{"compound": "diamond cubic Si", "system": "(C_Si–H_i) defect complex, charge 0, spin 1/2, about C3v symmetry, nucleus: Si with 4 Si at 2.35 to 2.37 Å, 3.86 Å from the atom with the most spin, mean of 6 alike", "method": "r2SCAN on HSE06 geometries", "remark": "the isotropic part lacks core polarization", "isotropic hyperfine constant a(²⁹Si) [MHz]": -8.25, "b(²⁹Si) (A∥ = a + 2b) [MHz]": -0.71}
{"compound": "β-SiC", "system": "(N_C–V_Si) defect complex, 3C polytype, charge 0, spin 3/2, about C3v symmetry, nucleus: Si with 4 C at 1.88 to 1.89 Å, 4.61 Å from the atom with the most spin, mean of 6 alike", "method": "r2SCAN on HSE06 geometries", "remark": "a state with opposed spins is lower; not HSE06's ground state; the isotropic part lacks core polarization", "isotropic hyperfine constant a(²⁹Si) [MHz]": -2.36, "b(²⁹Si) (A∥ = a + 2b) [MHz]": -0.44}
{"compound": "beta-Si3N4", "system": "Au_i, charge -2, spin 1/2, about Cs symmetry, nucleus: Si with 4 N at 1.74 to 1.79 Å, 2.92 Å from the atom with the most spin", "method": "r2SCAN on HSE06 geometries", "remark": "this charge is never the stable one; the isotropic part lacks core polarization", "isotropic hyperfine constant a(²⁹Si) [MHz]": -11.6, "b(²⁹Si) (A∥ = a + 2b) [MHz]": -0.63}